PBEsol run on SiO2(101) (α-cristobalite, 4.9 single silanols/nm²), band of the Si-O stretch of OH bonded to Si (mixed with the bend of OH bonded to Si; motion of the slab's own bonds; the lower in wavenumber of 2 such; 3 modes per cell) at the reacting site before the step O-HfCl3* + glycol → O-HfCl2(OCH2CH2OH)* + HCl (earlier: HfCl4 binds at O-H and loses Cl as HCl), 1.6 nm² cell (remark: such values missed their lab check in r2SCAN+rVV10) finished: mean harmonic wavenumber weighted by IR intensity = 905 cm^-1